{"formula": "cubic NiSi₂", "sg": "Fm3̄m, No. 225", "case": "nitrogen trapped by the nickel vacancy, N coordinated by 3 Si, vacancy formation energy included, N referenced to N₂ gas and removed Ni to elemental Ni", "xc": "RPBE on rescaled r2SCAN geometries", "remark": "not checked against measurements", "dissolution energy neglecting zero-point vibrations [eV]": 2.95, "energy of dissolution (r2SCAN ZPVE included) [eV]": 2.99}
{"formula": "Rh interstitial in a-TiO₂", "case": "charge q = +2, EF − E_VBM = Eg/2, mean of the per-cell minimum-energy sites", "xc": "r2SCAN+rVV10 on r2SCAN geometries", "remark": "not checked against measurements; a learned potential made the glass", "solution energy relative to bulk Rh [eV]": -0.13, "solution energy with a gas-phase Rh atom as reference [eV]": -5.92}
{"formula": "HfB2", "sg": "P6/mmm", "case": "Fe on Hf's site, rich limits set by the pure elements or spontaneous vacancies, ignoring other compounds", "xc": "r²SCAN", "remark": "not checked against measurements; may not be converged with the cell's size", "solution energy of Fe under Hf-rich conditions, relative to bulk Fe [eV]": 3.84, "solution energy of Fe under B-rich conditions, relative to bulk Fe [eV]": 0.63}
{"formula": "W", "sg": "Pm-3n", "case": "Br trapped at a vacancy, the lowest of the inequivalent W sites, Br next to 10 W, including the vacancy's formation, Br taken from HBr with release of H2", "xc": "r²SCAN", "remark": "not checked against measurements", "dissolution energy neglecting zero-point vibrations [eV]": 5.68, "ZPE-corrected solution energy [eV]": 5.69}
{"formula": "NbAl3", "sg": "I4/mmm", "case": "Sc on Nb's site", "xc": "RPBE on r2SCAN geometries", "remark": "not checked against measurements", "solution energy of Sc relative to bulk Sc and bulk Nb [eV]": 0.54}
{"formula": "orthorhombic ZrSi₂", "sg": "Cmcm, No. 63", "case": "oxygen trapped by the silicon vacancy, lowest-energy Si site, O coordinated by 1 Si and 2 Zr, vacancy formation energy included, O from H₂O with H₂ released, Si referenced to the pure element", "xc": "r²SCAN", "remark": "not checked against measurements", "dissolution energy neglecting zero-point vibrations [eV]": 0.77, "ZPE-corrected solution energy [eV]": 0.54}
{"formula": "cubic ZrN", "sg": "Fm3̄m, No. 225", "case": "Rh_N", "xc": "PBEsol on r2SCAN geometries", "remark": "not checked against measurements", "defect formation energy of dissolved Rh, chemical potentials set by bulk Rh and N₂ [eV]": 6.01}
{"formula": "isolated Y atom dissolved interstitially in an amorphous Si-rich SiN:H dielectric (H atomic fraction 13%)", "case": "charge q = +3, EF − E_VBM = Eg/2, mean of the per-cell minimum-energy sites", "xc": "HSE06 on r2SCAN geometries", "remark": "not checked against measurements; the glass is a bond-switching model", "solution energy with a gas-phase Y atom as reference [eV]": -2.87}
{"formula": "cubic Pd", "sg": "Fm3̄m, No. 225", "case": "Pᵢ, lowest-energy site, P coordinated by 6 Pd, P from PH₃ with H₂ released", "xc": "RPBE on rescaled r2SCAN geometries", "remark": "not checked against measurements; run without spin, though r2SCAN would give the crystal moments", "dissolution energy neglecting zero-point vibrations [eV]": -1.06, "energy of dissolution (r2SCAN ZPVE included) [eV]": -1.21}
{"formula": "cubic TaC", "sg": "Fm3̄m, No. 225", "case": "vanadium-on-tantalum substitution", "xc": "r²SCAN", "remark": "not checked against measurements", "solution energy of V relative to bulk V and bulk Ta [eV]": 0.34}
{"formula": "cubic TiC", "sg": "Fm3̄m, No. 225", "case": "Be_Ti, rich limits from the elemental reference phases or the onset of spontaneous vacancy formation, neglecting secondary compound phases", "xc": "r²SCAN", "remark": "not checked against measurements", "solution energy of Be under Ti-rich conditions, relative to bulk Be [eV]": 4.04, "solution energy of Be under C-rich conditions, relative to bulk Be [eV]": 3.24}
{"formula": "HfC", "sg": "Fm-3m", "case": "Cl trapped at a vacancy of C, Cl next to 6 Hf, including the vacancy's formation, Cl taken from HCl with release of H2, removed C referred to the pure element", "xc": "PBEsol on rescaled r2SCAN geometries", "remark": "not checked against measurements", "dissolution energy neglecting zero-point vibrations [eV]": 1.25, "energy of dissolution (r2SCAN ZPVE included) [eV]": 1.26}
{"formula": "Ti2N", "sg": "P42/mnm", "case": "interstitial Pd", "xc": "PBEsol on r2SCAN geometries", "remark": "not checked against measurements", "solution energy of Pd relative to bulk Pd [eV]": 3.72}
{"formula": "Ta interstitial in a-Ti₃₅Al₁₅N₅₀", "case": "geometry-optimized from the largest cavities, site average", "xc": "PBEsol on r2SCAN geometries", "remark": "not checked against measurements; a learned potential made the glass; an estimate, as the glass settled further at some sites", "solution energy relative to bulk Ta [eV]": -0.22}
{"formula": "cubic Al", "sg": "Fm3̄m, No. 225", "case": "W_Al", "xc": "PBEsol on r2SCAN geometries", "remark": "not checked against measurements", "solution energy of W relative to bulk W [eV]": -0.18}
{"formula": "orthorhombic TiSi₂", "sg": "Cmcm, No. 63", "case": "Ca_Ti", "xc": "r²SCAN", "remark": "not checked against measurements", "solution energy of Ca relative to bulk Ca and bulk Ti [eV]": 2.55}
{"formula": "Ti2AlN", "sg": "P63/mmc", "case": "Re on Ti's site", "xc": "PBEsol on r2SCAN geometries", "remark": "not checked against measurements", "solution energy of Re relative to bulk Re and bulk Ti [eV]": 2.29}
{"formula": "orthorhombic MoN", "sg": "Pnma, No. 62", "case": "Ir_N, rich limits from the elemental reference phases or the onset of spontaneous vacancy formation, neglecting secondary compound phases", "xc": "r²SCAN", "remark": "not checked against measurements; the perfect host can distort, which makes this less sure", "solution energy of Ir under Mo-rich conditions, relative to bulk Ir [eV]": 5.68, "solution energy of Ir under N-rich conditions, relative to bulk Ir [eV]": 6.71}
{"formula": "RhAl", "sg": "Pm-3m", "case": "In on Al's site, rich limits set by the pure elements or spontaneous vacancies, ignoring other compounds", "xc": "r²SCAN", "remark": "not checked against measurements", "solution energy of In under Rh-rich conditions, relative to bulk In [eV]": -0.19, "solution energy of In under Al-rich conditions, relative to bulk In [eV]": 1.59}
{"formula": "tetragonal MoSi₂", "sg": "I4/mmm, No. 139", "case": "Mgᵢ", "xc": "r²SCAN", "remark": "not checked against measurements; may not be converged with the cell's size; it pushes an atom of Si off its site", "solution energy of Mg relative to bulk Mg [eV]": 5.85}
{"formula": "VN", "sg": "P-6m2", "case": "Cd on V's site, rich limits set by the pure elements or spontaneous vacancies, ignoring other compounds", "xc": "optB86b-vdW on r2SCAN geometries", "remark": "not checked against measurements; a structure wasn't relaxed in its final electronic state", "solution energy of Cd under V-rich conditions, relative to bulk Cd [eV]": 6.96, "solution energy of Cd under N-rich conditions, relative to bulk Cd [eV]": 4.23}
{"formula": "Hf interstitial in a-Ru₇₀Ta₃₀", "case": "geometry-optimized from the largest cavities, site average", "xc": "RPBE on r2SCAN geometries", "remark": "not checked against measurements; a learned potential made the glass", "solution energy relative to bulk Hf [eV]": -0.56, "E_sol at the TS of the minimum-barrier hop (vs. bulk Hf) [eV]": 1.45}
{"formula": "Mg interstitial in a-W₄N", "case": "geometry-optimized from the largest cavities, site average", "xc": "RPBE on r2SCAN geometries", "remark": "not checked against measurements; a learned potential made the glass; the glass settled further at some sites", "solution energy relative to bulk Mg [eV]": 1.36}
{"formula": "hexagonal Pd₂Si", "sg": "P6̄2m, No. 189", "case": "Nb_Si, most favorable crystallographically distinct site, rich conditions limited only by the pure elements or spontaneous vacancies, no other intermetallics or compounds included", "xc": "RPBE on r2SCAN geometries", "remark": "not checked against measurements", "solution energy of Nb under Pd-rich conditions, relative to bulk Nb [eV]": -0.11, "solution energy of Nb under Si-rich conditions, relative to bulk Nb [eV]": 1.88}